First-principles data

We ran DFT-PBEsol on In at the coincidence interface of Rh(111) with β-Si3N4(0001) (one solute atom per 1.56 nm², matched at 25:3 surface cells, rotated by 30°, Si3N4 strained by 2% and 2%) (remark: the same calculation in r2SCAN missed its lab check; an idealized interface, with no sites tried inside the Si3N4; the fracture surfaces are metastable; includes a transfer of charge that parted faces wouldn't have) and found that its solute-induced change in the work of separation per solute atom in the Rice-Wang model, solute on the Si<sub>3</sub>N<sub>4</sub> side after fracture (negative = embrittling) is 0.85 eV.